According to r2SCAN+rVV10, a wurtzite AlN(0001) capacitor with short-circuited V(111) electrodes (single-domain film of 8 cation layers, sharp interfaces, bcc V electrodes strained to the film lattice) (remark: not checked against measurements) has a minor principal strain imposed on the electrode to fit the film (positive in tension) of -2.6 % and an algebraically larger principal strain of the electrode made commensurate with the film (compression negative) of -2.6 %.